Task: estimate the PBEsol result for tetragonal Mn2Au10AlIn intermetallic in No. 139 (ferromagnetic (101) planes stacked antiferromagnetically).
Answer: magnetic moment 0.00 μB per atom

Task: estimate the OFR2 result for cubic CoV intermetallic in No. 221 (-0.5% uniaxial strain parallel to [110]).
Answer: magnetic moment 0.97 μB per atom

Task: estimate the PBEsol result for tetragonal palladium nickel antimonide Pd5Ni2Sb in No. 139.
Answer: magnetic moment 0.17 μB per atom

Q: What does PBEsol give for orthorhombic Co2Pt intermetallic in No. 63?
A: The magnetic moment is 1.28 μB per atom.

Task: estimate the r²SCAN result for monoclinic Ca1 Cl4 I2 Rb1 V1 in No. 5 (ferromagnetic (010) planes stacked antiferromagnetically).
Answer: magnetic moment 0.00 μB per atom

Task: estimate the optB88-vdW result for orthorhombic Mn1 O8 Sb2 Sn1 in No. 65 (remark: not the ground state).
Answer: magnetic moment 0.40 μB per atom

Q: What does HISS give for cubic DyCuPb intermetallic in No. 216 (remark: doubtful: the cells may be in different spin or electronic states, so their differences needn't come from the stated change)?
A: The magnetic moment is 1.66 μB per atom.

Task: estimate the HISS result for hexagonal PuRhIn intermetallic in No. 189 (remark: not the ground state).
Answer: magnetic moment 1.78 μB per atom